First-principles data

Crystal & Symmetry & Theory & Result \\
\hline
Sr2GaBiSb & Pmmn, No. 59 & r²SCAN+rVV10 & N(E_F) including spin-orbit coupling 0.34 per eV per atom \\
Cs5OCl2F & Cmc21, No. 36 & r²SCAN+rVV10 shifted to the HSE06 gap & direct absorption onset at α = 1 μm⁻¹ 3.34 eV; computed absorption onset relative to the band gap 0.49 eV; direct absorption onset at α = 10 μm⁻¹ 4.42 eV; α_direct at λ = 589 nm 0.00 per μm; ideal solar conversion efficiency of a 0.5 micron thick PV cell without phonon-assisted absorption 2.4 % \\